First-principles data

Experiment gives Sr2Nb2O7 (Cmc21) a spontaneous polarisation of 9 μC/cm² (298 K). At the LDA, at 0 K, by one route level, Sr₂Nb₂O₇ (strontium niobium oxide) (Cmc2₁, orthorhombic) shows a spontaneous polarisation of 21.2 μC/cm². According to r2SCAN, at 0 K, by one route, CuZn2ScS4 (R3m) has a spontaneous polarisation of 10.8 μC/cm². At the r2SCAN+rVV10, at 0 K, by one route level, NaLi₂NbSe₄ (sodium lithium niobium selenide) (P-1, triclinic) shows a spontaneous polarisation of 0.0 μC/cm². At the r2SCAN, at 0 K, by one route level, LiAlSi₂O₆ (P2₁, monoclinic) shows a spontaneous polarisation of 6.9 μC/cm². According to optB88-vdW, at 0 K, by one route, GeBrCl (Pmn2₁, orthorhombic) has a spontaneous polarisation of 13.4 μC/cm². At the r2SCAN+U, at 0 K, by one route level, NaMnF3 (R3c) shows a spontaneous polarisation of 26.0 μC/cm². At the r2SCAN+rVV10, at 0 K, by one route level, H2O (Cmc21) shows a spontaneous polarisation of 26.1 μC/cm². At the r2SCAN+U, at 0 K, by one route level, Bi2NiTiO6 (R3) shows a spontaneous polarisation of 100.1 μC/cm². At the r2SCAN+rVV10, at 0 K, by one route level, H₃PO₂ (Cmc2₁, orthorhombic) shows a spontaneous polarisation of 15.6 μC/cm². At the PBEsol, at 0 K, by one route level, GaO(OH) (R3m) shows a spontaneous polarisation of 30.6 μC/cm². At the r2SCAN+D4, at 0 K, by one route level, AgBiSeS (Pmn2₁, orthorhombic) shows a spontaneous polarisation of 38.1 μC/cm². At the r2SCAN, at 0 K, by one route level, Sb₂AsF₉ (Ama2, orthorhombic) shows a spontaneous polarisation of 42.5 μC/cm².